First-principles data

HSE gives a (100)-oriented ordered AlP0.6As0.4 surface (No. 5) (8.8 Å slab) (remark: doubtful: it includes the strain energy of another functional's geometry) a specific surface energy of 1.55 J/m^2. r2SCAN+SOC gives a (110)-oriented B1 InAs surface (12.0 Å slab) a DOS within ~0.2 eV of E_F of 0.467 states/eV per atom. HSE predicts that a (11-20)-oriented LaNiO6I surface (No. 149) (5.2 Å slab) has a VBM depth below vacuum of 6.77 eV. mBEEF predicts that the neutral P_Pt defect (site 3 of 3) in Pt8In2P (No. 123) (33-atom supercell) has a DOS within ~0.4 eV of E_F of 0.343 states/eV per atom. GGA-PBEsol gives PtNi5 (P-3m1) a net magnetic moment μ of 0.58 μB/atom. HSE predicts that a (001)-oriented SrOsO3 surface (No. 12) (8.2 Å slab) has a VBM depth below vacuum of 4.92 eV. r2SCAN+rVV10 gives a (11-20)-oriented LaScNi2Si2 surface (No. 164) (4.1 Å slab) a specific surface energy of 1.70 J/m^2. SG4 predicts that the neutral La_Au defect (12-fold site) in LaAu9Zn3 (No. 2) (26-atom supercell) has a DOS within ~0.4 eV of E_F of 0.369 states/eV per atom. HISS predicts that Au substituting for Co in CoNiCuSi (F-43m) (1 in 8) has a DOS within ~0.4 eV of E_F of 0.264 states/eV per atom, a spin polarization near the Fermi level of -12.48 % and a largest local magnetic moment (spin contribution) of 1.836 Bohr magnetons. GGA-PBEsol predicts that Ga3B5In4P8As4 (No. 5) has a Ga2InP2As–B2InP2As mixing energy (Pmm2 endmembers as reference) of 34.61 meV per atom. r2SCAN+SOC gives Ca2LaRh (No. 63) (remark: doubtful: it includes the strain energy of another functional's geometry) an E_form of -0.41 eV/atom. r²SCAN predicts that a neutral O interstitial in Sr2CoNbO6 (Fm-3m) (40-atom cell) has a largest displacement magnitude among host-lattice atoms of 0.507 Å. r2SCAN+D4+SOC predicts that a (100)-oriented MgLaZn2In surface (No. 119) (6.6 Å slab) (remark: doubtful) has a DOS within ~0.2 eV of E_F of 0.760 states/eV per atom. GGA-PBEsol predicts that a neutral In vacancy in In2PAs (P3m1) (36-atom cell, from the pure elements) has an E_f of 1.40 eV. MACE-MPA-0 (machine-learned potential) gives the neutral Te_Zn defect (next to 4 Te) in ordered ZnSe0.5Te0.5 (No. 25) (24-atom supercell, referenced to the pure elements) an E_f of 2.69 eV. MACE-MPA-0 (machine-learned potential) predicts that the neutral V_Mn defect in Ti2MnFeRh2Al2 (No. 115) (32-atom supercell, referenced to the pure elements) has an E_f of 0.69 eV.